* monoclinic Sr2CN2ClBr [Cm, No. 8]: SevenNet-0 (machine-learned potential) bulk modulus 36 GPa